Calculated properties

Task: estimate the r2SCAN+rVV10 result for triclinic TcSbAs23Te23Se24 [P1].
Answer: mass per unit volume 5.44 g/cm³, E_compound − E_competing phases 70 meV atom⁻¹, energy of cohesion 2.84 eV atom⁻¹ and density of states at the Fermi level 0.00 per eV per atom

Q: What does r2SCAN+rVV10 give for half-Heusler UPtSn?
A: The mass per unit volume is 12.54 g/cm³, the E_compound − E_competing phases is 12 meV atom⁻¹ and the energy of cohesion is 5.92 eV atom⁻¹.

Task: estimate the r2SCAN+rVV10 result for trigonal CaAuAlF10 [P3].
Answer: mass per unit volume 3.45 g/cm³, E_compound − E_competing phases 117 meV atom⁻¹ and energy of cohesion 4.00 eV atom⁻¹

Task: estimate the DFT-r2SCAN result for LaMgGe [P4/nmm].
Answer: mass per unit volume 5.26 g/cm³, E_compound − E_competing phases 1 meV atom⁻¹, energy of cohesion 3.89 eV atom⁻¹ and density of states at the Fermi level 0.30 per eV per atom

Q: What does DFT-r2SCAN give for Ti5Si3N [P63/mcm]?
A: The mass per unit volume is 4.59 g/cm³, the E_compound − E_competing phases is -23 meV atom⁻¹, the energy of cohesion is 5.79 eV atom⁻¹ and the density of states at the Fermi level is 0.43 per eV per atom.

Task: estimate the DFT-r2SCAN result for monoclinic BiMo2O7 [P2/c].
Answer: mass per unit volume 6.39 g/cm³, E_compound − E_competing phases 40 meV atom⁻¹ and energy of cohesion 5.25 eV atom⁻¹

Q: What does DFT-r2SCAN give for rhombohedral ZrMoC2 [R-3m]?
A: The mass per unit volume is 7.62 g/cm³, the E_compound − E_competing phases is 103 meV atom⁻¹, the energy of cohesion is 7.12 eV atom⁻¹ and the density of states at the Fermi level is 0.31 per eV per atom.

Q: What does DFT-r2SCAN give for orthorhombic HfNiH3 [Pnma]?
A: The mass per unit volume is 10.44 g/cm³, the E_compound − E_competing phases is 75 meV atom⁻¹, the energy of cohesion is 3.96 eV atom⁻¹ and the density of states at the Fermi level is 0.29 per eV per atom.